Computed values

According to DFT-r2SCAN, Mo2AsP2 (space group Cm) has an electronic DOS in a window of about ±0.4 eV centered on the Fermi energy of 0.232 states/eV per atom and a formation energy referenced to the P-6m2 phases of Mo2P3 and Mo2As3 of 29.21 meV per atom.